Computed values

r2SCAN meta-GGA run on tetragonal Y2MgCu2(110) in P4/mbm, No. 127 finished: surface energy per unit area = 1.17 J/m^2
MS2 run on Pd15InBi4 in P4/mmm finished: E_form = -0.30 eV atom⁻¹
r2SCAN meta-GGA run on hexagonal TbPt2Sn in P63/mmc, No. 194 finished: degree of elongation of the equilibrium particle shape = 1, equilibrium crystal shape (ECS) flatness = 1.08, Wulff area fraction of the main facet family = 39 %, surface energy weighted by Wulff facet area fractions = 1.31 J/m^2, energy of formation of a 5 nm nanocrystal = -0.890 eV atom⁻¹, equilibrium crystal shape (ECS) sphericity Ψ = 0.97
r2SCAN meta-GGA run on Zr5SiSb3 in P63/mcm, (0001) surface finished: surface energy per unit area = 1.41 J/m^2
r2SCAN meta-GGA run on TiGaSi in Cmcm, (151) surface finished: surface energy per unit area = 1.42 J/m^2
a search for hops corrected in HSE06 (with a learned potential, which alone relaxed some or all structures) run on CaGeO3 perovskite in Pnma, ion: Cu, by: interstitial, directions: 1 finished: HSE06-calculated migration energy E_m of Cu_i along the easiest route = 0.594 eV
r2SCAN+rVV10 run on Lu2B4O9 in P-1 finished: E_form = -3.12 eV atom⁻¹
r2SCAN meta-GGA run on FeRh5Al4 in P4/mmm finished: bulk modulus B_0 = 216 GPa
r2SCAN meta-GGA run on La2PdO4 in Cmce, neutral O vacancy finished: change in total cell magnetization due to one vacancy = 0.00 Bohr magnetons
r2SCAN meta-GGA run on La2(CN2)3 in C2/m finished: density ρ = 4.00 g/cm^3, E_compound − E_competing phases = -335 meV/atom, crystal binding energy relative to isolated atoms = 6.33 eV atom⁻¹
r2SCAN meta-GGA run on hexagonal Zr5Hg4 in P63/mcm, No. 193 finished: density ρ = 10.66 g/cm^3, E_compound − E_competing phases = 28 meV/atom, crystal binding energy relative to isolated atoms = 3.58 eV atom⁻¹, DOS at the Fermi level = 0.38 per eV per atom
DFT-LDA run on C40 NbSi2 in P6222, No. 180, dilute As impurity finished: solution energy of As relative to its pure element = -0.23 eV, solution enthalpy ΔH_sol of As at the solid solubility limit = 0.46 eV, As impurity relaxation volume Ω_rel = 1.9 Å³